First-principles data

second transition state in the aqueous cleavage of the Si-O bond of Si(OH)3-OH by HF with H3PO4, 3 further explicit waters, etchant at 1 mol/L, its parts already together, associative path; at this point: H transfer by B3LYP-D4/C-PCM -> Si-O distance (bond to the leaving group) 1.806 Å, magnitude of the imaginary frequency 652 cm-1
the second transition state in the aqueous cleavage of the Si-O bond of Si(OH)3-OZr(OH)3 (a cluster model of a silicate of Zr) by acid hydrolysis with H3O⁺, 3 further explicit waters, etchant at 1 mol/L, associative path; at this point: H transfer by B3LYP-D4/C-PCM -> Si-O distance (bond to the leaving group) 1.724 Å, magnitude of the imaginary frequency 610 cm-1
second intermediate in the aqueous cleavage of the Si-O bond of Si(NHSiH3)(OSiH3)(OH)-OSiH3 (a cluster model of silicon oxynitride) by water, 3 further explicit waters, in pure water, associative path; at this point: adduct by B3LYP-D4/C-PCM -> Si-O distance (bond to the leaving group) 1.794 Å
second intermediate in the aqueous cleavage of the Si-O bond of Si(OH)F2-OSiH3 (a cluster model of SiO2) by F⁻, 6 further explicit waters, etchant at 1 mol/L, associative path; at this point: adduct by B3LYP-D4/C-PCM -> Si-O distance (bond to the leaving group) 1.749 Å
second transition state in the aqueous cleavage of the Si-O bond of Si(OH)3-OSiH3 (a cluster model of SiO2) by HO2⁻ (keeping its O-O bond), 3 further explicit waters, etchant at 1 mol/L, associative path; at this point: Si-O breaks by B3LYP-D4/C-PCM -> Si-O distance (bond to the leaving group) 2.297 Å, magnitude of the imaginary frequency 188 cm-1
first transition state in the aqueous cleavage of the Si-O bond of Si(OH)2F-OH by H3PO4, 3 further explicit waters, etchant at 1 mol/L, associative path; at this point: Si-O forms by B3LYP-D4/C-PCM -> Si-O distance (bond to the leaving group) 1.645 Å, magnitude of the imaginary frequency 134 cm-1, Si-O distance (forming bond) 2.213 Å, angle between the forming bond and the bond to the leaving group 81 degrees
TS2 (Si(OSiH₃)₂F-OSiH₃ + HCl, Si–O cleavage, SiO₂ cluster model, aq.), 3 further explicit waters, etchant at 1 mol/L, its parts already together, associative path; at this point: Si-O breaks and H transfer by B3LYP-D4/C-PCM -> Si-O distance (bond to the leaving group) 2.289 Å, magnitude of the imaginary frequency 146 cm-1
the first intermediate in the aqueous cleavage of the Si-O bond of Si-OH at a corner of the cage Si4O6, whose other corners bear H (a cluster model of SiO2) by HF with H3O⁺, 3 further explicit waters, etchant at 1 mol/L, its parts already together, associative path; at this point: adduct by B3LYP-D4/C-PCM -> Si-O distance (bond to the leaving group) 1.688 Å, Si-F distance (new bond) 1.711 Å, angle between the new bond and the bond to the leaving group 86 degrees
the third transition state in the aqueous cleavage of the Si-O bond of Si(OH)3-OZr(OH)3 (a cluster model of a silicate of Zr) by HF with H3O⁺, 3 further explicit waters, etchant at 1 mol/L, its parts already together, associative path; at this point: Si-O breaks by B3LYP-D4/C-PCM -> Si-O distance (bond to the leaving group) 2.289 Å, magnitude of the imaginary frequency 158 cm-1
first intermediate in the aqueous cleavage of the Si-O bond of SiH(OSiH3)2-OSiH3 (a cluster model of hydrogen silsesquioxane) by acid hydrolysis with H3O⁺, 3 further explicit waters, etchant at 1 mol/L, associative path; at this point: adduct by B3LYP-D4/C-PCM -> Si-O distance (bond to the leaving group) 1.634 Å
the first transition state in the aqueous cleavage of the Si-O bond of Si(OSiH3)F2-OSiH3 (a cluster model of SiO2) by HF with H3O⁺, 3 further explicit waters, etchant at 1 mol/L, its parts already together, associative path; at this point: Si-F forms and H transfer by B3LYP-D4/C-PCM -> Si-O distance (bond to the leaving group) 1.623 Å, magnitude of the imaginary frequency 102 cm-1, Si-F distance (forming bond) 2.032 Å, angle between the forming bond and the bond to the leaving group 86 degrees
first intermediate in the aqueous cleavage of the Si-O bond of Si(CH=CH2)(OH)2-OSiH3 (a cluster model of a low-k film or a silane's monolayer) by HF with H3O⁺, 3 further explicit waters, etchant at 1 mol/L, its parts already together, associative path; at this point: adduct by B3LYP-D4/C-PCM -> Si-O distance (bond to the leaving group) 1.784 Å, Si-F distance (new bond) 1.741 Å, angle between the new bond and the bond to the leaving group 172 degrees
third intermediate in the aqueous cleavage of the Si-O bond of SiF2-O in the ring SiF2O(SiH2O)2 (a cluster model of strained SiO2) by HF2⁻, 3 further explicit waters, etchant at 1 mol/L, associative path; at this point: adduct by B3LYP-D4/C-PCM -> Si-O distance (bond to the leaving group) 1.986 Å
TS2 (Si(OH)₂F-OSi(OH)₃ + HCl, Si–O cleavage, SiO₂ cluster model, aq.), 3 further explicit waters, etchant at 1 mol/L, its parts already together, associative path; at this point: Si-O breaks by B3LYP-D4/C-PCM -> Si-O distance (bond to the leaving group) 2.219 Å, magnitude of the imaginary frequency 138 cm-1
the intermediate in the aqueous cleavage of the Si-O bond of Si(OSi(OH)3)2(OH)-OSi(OH)3 (a cluster model of SiO2) by HF with H3O⁺, 3 further explicit waters, etchant at 1 mol/L, its parts already together, associative path; at this point: adduct by B3LYP-D4/C-PCM -> Si-O distance (bond to the leaving group) 1.659 Å, Si-F distance (new bond) 1.786 Å, angle between the new bond and the bond to the leaving group 89 degrees
third transition state for Si–O bond cleavage in Si(OSiH₃)(OH)F-OSiH₃ (SiO₂ cluster model) by HF in water, 3 further explicit waters, etchant at 1 mol/L, associative path; at this point: Si-O breaks by B3LYP-D4/C-PCM -> Si-O distance (bond to the leaving group) 2.249 Å, magnitude of the imaginary frequency 153 cm-1
the transition state in the aqueous cleavage of the Si-O bond of Si(CH3)(OH)2-OSiH3 (a cluster model of a low-k organosilicate) by water (helped by HF), 3 further explicit waters, etchant at 1 mol/L, direct path with no adduct; at this point: Si-O forms, Si-O breaks and 5 H transfers by B3LYP-D4/C-PCM -> Si-O distance (bond to the leaving group) 1.871 Å, magnitude of the imaginary frequency 282 cm-1, Si-O distance (forming bond) 1.834 Å, angle between the forming bond and the bond to the leaving group 176 degrees
first transition state in the aqueous cleavage of the Si-O bond of Si(NH2)3-OSiH3 (a cluster model of silicon oxynitride) by F⁻, 3 further explicit waters, etchant at 1 mol/L, associative path; at this point: Si-F forms by B3LYP-D4/C-PCM -> Si-O distance (bond to the leaving group) 1.683 Å, magnitude of the imaginary frequency 121 cm-1, Si-F distance (forming bond) 2.436 Å, angle between the forming bond and the bond to the leaving group 179 degrees
the second intermediate in the aqueous cleavage of the Si-O bond of Si(OH)2-O in the ring Si(OH)2O(Si(OH)2O)3 (a cluster model of SiO2) by water, 3 further explicit waters, in pure water, associative path; at this point: adduct by B3LYP-D4/C-PCM -> Si-O distance (bond to the leaving group) 1.759 Å
fifth transition state in the aqueous cleavage of the Si-O bond of SiF3-OSiH3 (a cluster model of SiO2) by NH2O⁻, 3 further explicit waters, etchant at 1 mol/L, associative path; at this point: Si-O breaks and H transfer by B3LYP-D4/C-PCM -> Si-O distance (bond to the leaving group) 2.437 Å, magnitude of the imaginary frequency 142 cm-1
transition state in the aqueous cleavage of the Si-O bond of Si(OSiH3)2(CH3)-OSiH3 (a cluster model of a low-k organosilicate) by HF with H3O⁺, 3 further explicit waters, etchant at 1 mol/L, its parts already together, direct path with no adduct; at this point: Si-F forms, Si-O breaks and 3 H transfers by B3LYP-D4/C-PCM -> Si-O distance (bond to the leaving group) 1.760 Å, magnitude of the imaginary frequency 180 cm-1, Si-F distance (forming bond) 2.109 Å, angle between the forming bond and the bond to the leaving group 176 degrees
gas-phase reaction Si(OCH3)3(CH2CH2CH3) + Si(OH)(OSiH3)3 → Si(OCH3)2(CH2CH2CH3)(OSi(OSiH3)3) + CH3OH, second reactant: a molecular model of a lone silanol; surface modeled: silica by ωB97X-D3(BJ) -> Si-O distance (new bond in the first product) 1.64 Å, Si-O Mayer bond order (new bond in the first product) 1.12, Hirshfeld charge on the Si at the reaction site in the first product 0.53 e, H-O distance (new bond in the second product) 0.96 Å, H-O Mayer bond order (new bond in the second product) 0.98
first transition state in the aqueous cleavage of the Si-O bond of Si(OSiH3)2(CH3)-OSiH3 (a cluster model of a low-k organosilicate) by OH⁻, 3 further explicit waters, etchant at 1 mol/L, associative path; at this point: Si-O forms by B3LYP-D4/C-PCM -> Si-O distance (bond to the leaving group) 1.654 Å, magnitude of the imaginary frequency 137 cm-1, Si-O distance (forming bond) 2.401 Å, angle between the forming bond and the bond to the leaving group 82 degrees
second transition state in the aqueous cleavage of the Si-O bond of SiF2-O in the ring SiF2O(SiH2O)3 (a cluster model of SiO2) by OH⁻, 3 further explicit waters, etchant at 1 mol/L, associative path; at this point: Si-O breaks by B3LYP-D4/C-PCM -> Si-O distance (bond to the leaving group) 2.564 Å, magnitude of the imaginary frequency 82 cm-1
intermediate in the aqueous cleavage of the Si-O bond of Si(CH3)3-OSiH3 (a cluster model of a low-k organosilicate) by water (helped by ethylenediamine), 3 further explicit waters, etchant at 1 mol/L, associative path; at this point: adduct by B3LYP-D4/C-PCM -> Si-O distance (bond to the leaving group) 1.917 Å
intermediate in the aqueous cleavage of the Si-O bond of Si(CH3)2(OH)-OSi(OH)3 (a cluster model of a low-k organosilicate) by acid hydrolysis with H3O⁺, 3 further explicit waters, etchant at 1 mol/L, associative path; at this point: adduct by B3LYP-D4/C-PCM -> Si-O distance (bond to the leaving group) 1.932 Å
second intermediate in the aqueous cleavage of the Si-O bond of Si((CH2)3NH2)(OH)2-OSiH3 (a cluster model of a low-k film or a silane's monolayer) by water, 3 further explicit waters, in pure water, associative path; at this point: adduct by B3LYP-D4/C-PCM -> Si-O distance (bond to the leaving group) 1.806 Å
first intermediate in the aqueous cleavage of the Si-O bond of Si(OSiH3)3-OSiH3 (a cluster model of SiO2) by water, 3 further explicit waters, in pure water, associative path; at this point: adduct by B3LYP-D4/C-PCM -> Si-O distance (bond to the leaving group) 1.725 Å
TS2 (Si(OSiH₃)₃-OSiH₃ + HF, Si–O cleavage, SiO₂ cluster model, aq.), 3 further explicit waters, etchant at 1 mol/L, associative path; at this point: H transfer by B3LYP-D4/C-PCM -> Si-O distance (bond to the leaving group) 1.851 Å, magnitude of the imaginary frequency 469 cm-1
first intermediate in the aqueous cleavage of the Si-O bond of Si(OH)3-OB(OH)2 (a cluster model of borosilicate glass) by HF, 3 further explicit waters, etchant at 1 mol/L, associative path; at this point: adduct by B3LYP-D4/C-PCM -> Si-O distance (bond to the leaving group) 1.726 Å, Si-F distance (new bond) 1.746 Å, angle between the new bond and the bond to the leaving group 178 degrees
gaseous SiO by PBE0-D3(BJ) -> Si-O distance 1.51 Å
transition state 1 of the Si(OH)₃-OSi(OH)F₂ + HF₂⁻ reaction in water (Si–O scission, cluster model of SiO₂), 3 further explicit waters, etchant at 1 mol/L, associative path; at this point: Si-F forms by B3LYP-D4/C-PCM -> Si-O distance (bond to the leaving group) 1.681 Å, magnitude of the imaginary frequency 144 cm-1, Si-F distance (forming bond) 2.182 Å, angle between the forming bond and the bond to the leaving group 175 degrees